DFT results

| compound | system | theory | remark | result |
|---|---|---|---|---|
| Ru(0001) with 1.0×10¹⁴ cm⁻² F adsorbed on the terrace | etch step *RuOF + *F → RuOF2(g) (the Ru is an adatom, and takes F from the terrace), lateral cell area of 1.01 nm² | RPBE//r2SCAN+rVV10 | not checked against measurements; its electronic state is in doubt; the open-shell product is less sure | energy of reaction with the products at infinite separation 3.21 eV |
| the reaction Mo(Cp)* → Mo* + (Cp)* on Mo(110) precovered with 10.7 O per nm² | 1.12 nm² cell | r2SCAN+rVV10//rev-vdW-DF2 | this method puts whole depositions too far uphill; the layer rearranges into a higher form than its reference, and a lower one may exist; the layer has a lower arrangement that the search missed | reaction energy E_rxn, non-interacting separate adsorbates 1.12 eV |